hexagonal Pt$_{2}$SbAs [P$\bar{6}$m2], under biaxial strain of +2% in the (0001) plane by PW91 (remark: doubtful: the average over energy may be far from the value at the Fermi level itself, and can even change the other way) -> DOS within ~0.2 eV of E$_{F}$ 0.464 states/eV per atom
W2MoC3 [P-6m2], +1% uniaxial strain along [11-20] by r²SCAN -> DOS within ~0.2 eV of E$_{F}$ 0.166 states/eV per atom, strain energy 1.953 meV per atom, uniaxial stress (+ tensile, − compressive) 5.955 GPa
monoclinic Al$_{3}$Co$_{2}$Ag [P2/m] by LDA -> DOS within ~0.2 eV of E$_{F}$ 0.543 states/eV per atom
PtRhAl2 [P4/mmm], at 12 GPa by LDA -> DOS within ~0.2 eV of E$_{F}$ 0.389 states/eV per atom